First-principles data

r2SCAN run on BaEuZn2O2Se2 (P3m1) finished: heat of formation = -2.0 eV atom⁻¹
r2SCAN run on Ti5Pd9P7 (Amm2, #38) finished: heat of formation = -0.9 eV atom⁻¹
r2SCAN run on Na4ReO5 (P-1, #2) finished: heat of formation = -1.9 eV atom⁻¹
r2SCAN run on MnP4 (C2/c) finished: heat of formation = -0.3 eV atom⁻¹
r2SCAN run on LaPdIn (P-62m, #189) finished: heat of formation = -0.9 eV atom⁻¹
r2SCAN run on La2CuAl2 (C2/m, #12) finished: heat of formation = -0.4 eV atom⁻¹
r2SCAN run on Y4ZrP5 (I4/mmm, #139) finished: heat of formation = -1.8 eV atom⁻¹
r2SCAN run on NbMo2Cr (F-43m, #216) finished: heat of formation = 0.1 eV atom⁻¹